hexagonal tungsten mononitride [P-6m2] was studied in HSE, where its calculated bandgap equals 0.00 eV.

Within AM05, a neutral Zn vacancy (site 1 of 2) in SrAg6Zn6 [C2/m] (26-atom cell, from the pure elements) (remark: doubtful: it includes the strain energy of another functional's geometry) is found to have a formation energy E_f of 1.50 eV.

An atomically thin sheet of ordered BiSbS1.5Te1.5 [P2/m] (2 ML) was studied in HISS, where its EA equals 4.83 eV.

rock-salt indium arsenide was studied in optPBE-vdW (remark: doubtful), where its N(E) within ~0.4 eV of EF equals 0.452 states/eV per atom.

Within SOGGA, the (010) surface of TaCo [Cmcm] (8.3 Å film) (remark: doubtful: it includes the strain energy of another functional's geometry) is found to have a specific surface energy of 3.15 J/m².

The (010) surface of MgZnS2 [Pnma] (5.5 Å film) was studied in r2SCAN+D3(BJ)-ATM (remark: doubtful: it includes the strain energy of another functional's geometry), where its specific surface energy equals 0.90 J/m².

Within HLE17, CrSeI [Pmmn] is found to have a total magnetic moment per atom of 1.00 μB/atom.

Within r²SCAN, Si_B in RbBC4N4 (rubidium tetracyanoborate) [I4_1/a] (1 out of 4) is found to have a cell spin magnetic moment of 1 μ_B and a largest atomic spin magnetic moment of 0.128 μ_B.